When a neutral Zn vacancy in L10 NiZn (space group P4/mmm) (under +3% of biaxial strain in the (001) plane, 32-atom cell) is calculated with PBE, the density of states within about 0.4 eV of the Fermi energy is 0.441 states/eV per atom. We ran LDA on FeSi-type CrSi and found that its density of states within about 0.2 eV of the Fermi energy is 1.094 states/eV per atom and its largest on-site spin moment is 0.000 Bohr magnetons. When the orthorhombic Ta3Ge2Si4(0 0 1) surface (space group C222) (film 13.2 angstroms in thickness) is calculated with PBEsol, the average nearest-neighbor distance is 2.560 Å, the slab thickness between the outermost nuclei is 11.32 Å and the minimum distance between any two atoms is 2.535 Å. We ran HSE06@PBE on the tetragonal Na4SnS4(0 0 1) surface (space group P-42_1c) (film 13.9 angstroms in thickness) and found that its CBM depth below vacuum is 3.55 eV. When the Heusler Ni2MnSn(1 1 0) surface (space group Fm-3m) (film 8.4 angstroms in thickness) is calculated with PBEsol, the E_surf is 1.49 J/m^2. We ran PBEsol on the fluorite-type CoSi2(1 1 1) surface (film 12.3 angstroms in thickness) and found that its average nearest-neighbor distance is 2.282 Å, its slab thickness between the outermost nuclei is 10.46 Å and its minimum distance between any two atoms is 2.266 Å. When neutral As_i in ZB GaAs (32-site supercell, μ_As at the As-rich limit) is calculated with RPBE (remark: doubtful: it includes the strain energy of another functional's geometry), the formation enthalpy is 4.36 eV. When the (110) surface of TiRu2Cu (space group P4/mmm) (4.3 Å film) is calculated with PBE, the work function Φ is 3.72 eV. We ran PBEsol on the hexagonal Hf2S(10-10) surface (space group P6_3/mmc) (film 5.8 angstroms in thickness) and found that its average nearest-neighbor distance is 2.515 Å, its slab thickness between the outermost nuclei is 4.431 Å and its minimum distance between any two atoms is 2.484 Å. When the rhombohedral Mg2CdZnO4(11-20) surface (space group R-3m) (film 7.7 angstroms in thickness) is calculated with PBE, the VBM depth below vacuum is 4.61 eV. We ran PBE+D3(BJ) on the orthorhombic HgZn2Se3(1 0 0) surface (space group Imm2) (film 4.1 angstroms in thickness) and found that its CBM depth below vacuum is 3.71 eV. We ran PBEsol on neutral v_Ga in rhombohedral GaP (space group R-3m) (calculated in a cell of 28 atoms) and found that its average nearest-neighbor outward relaxation at the defect site is -0.028 Å and its largest displacement of a host atom is 0.511 Å. When the rhombohedral TaNb2N3(10-10) surface (space group R32) (film 5.9 angstroms in thickness) is calculated with rev-vdW-DF2 (remark: doubtful: it includes the strain energy of another functional's geometry), the E_surf is 3.33 J/m^2. When triclinic Al3GaP3As (space group P1) is calculated with PET-OMat-S (machine-learned potential), the V/N is 21.5 Å^3/atom. When the cuprite Cu2O(1 1 1) surface (film 5.0 angstroms in thickness) is calculated with PBE, the CBM depth below vacuum is 4.49 eV. In the lab, Cu2O (cuprite, Pn-3m) shows an electron affinity of 3.1 eV (300 K, approximate value). We ran PBEsol on orthorhombic TiPtGe2 (space group Pmn2_1) and found that its formation enthalpy is -0.55 eV atom⁻¹.